orthorhombic PbPtS3 (Pnma, No. 62); r2SCAN+rVV10; theoretical density 8.00 g/cc; cohesive energy per atom 4.20 eV atom⁻¹
rhombohedral Ti4VMoC3N3 (R3m, No. 160); DFT (r2SCAN); theoretical density 5.98 g/cc; E_compound − E_competing phases 20 meV/atom; cohesive energy per atom 6.79 eV atom⁻¹; DOS(EF) 0.29 per eV per atom
V8Cr4CoNi3 (Cmmm); DFT (r2SCAN); theoretical density 7.16 g/cc; E_compound − E_competing phases 55 meV/atom; cohesive energy per atom 4.45 eV atom⁻¹; DOS(EF) 0.78 per eV per atom
tetragonal Na2La2Sb2O (I4/mmm, No. 139); DFT (r2SCAN); theoretical density 4.63 g/cc; E_compound − E_competing phases 184 meV/atom; cohesive energy per atom 4.06 eV atom⁻¹; DOS(EF) 0.17 per eV per atom
trigonal Ru2BeO (P3m1, No. 156); DFT (r2SCAN); theoretical density 9.02 g/cc; cohesive energy per atom 6.14 eV atom⁻¹; DOS(EF) 0.399 per eV per atom
Cr2BC (Cmcm); DFT (r2SCAN); theoretical density 6.15 g/cc; cohesive energy per atom 5.40 eV atom⁻¹; DOS(EF) 0.481 per eV per atom
monoclinic TlFeTe2 (C2/c, No. 15); r2SCAN+rVV10; theoretical density 6.72 g/cc; E_compound − E_competing phases 60 meV/atom; cohesive energy per atom 3.21 eV atom⁻¹
rhombohedral RhVS3 (R-3, No. 148); r2SCAN+rVV10; theoretical density 5.02 g/cc; E_compound − E_competing phases 38 meV/atom; cohesive energy per atom 4.91 eV atom⁻¹
K5Ag4TbAu4F32 (P4); DFT (r2SCAN); theoretical density 4.78 g/cc; E_compound − E_competing phases 29 meV/atom
BiIn3Te6 (P1); r2SCAN+rVV10; theoretical density 6.16 g/cc; E_compound − E_competing phases 19 meV/atom; cohesive energy per atom 2.91 eV atom⁻¹; DOS(EF) 0.05 per eV per atom
orthorhombic BaMn2SbP (Cmcm, No. 63); DFT (r2SCAN); theoretical density 5.30 g/cc; cohesive energy per atom 3.75 eV atom⁻¹
trigonal Al3CO2 (P3, No. 143); r2SCAN+rVV10; theoretical density 3.35 g/cc; E_compound − E_competing phases 112 meV/atom; cohesive energy per atom 5.95 eV atom⁻¹; DOS(EF) 0.03 per eV per atom